Ni_5 on Ru(0001)-(2×2)-O (0.25 ML, hcp sites), most stable horizontal arrangement; r2SCAN+rVV10 (remark: the slab's magnetism may be an artefact); shortest Ni-Ni distance within the cluster: 2.37 Å; shortest distance to a surface O atom: 1.96 Å; net Bader charge on the cluster: 0.88 e; net Hirshfeld spin moment on the cluster: 3.7 μB; adhesion energy against the free cluster frozen in this shape (positive if bound): 10.77 eV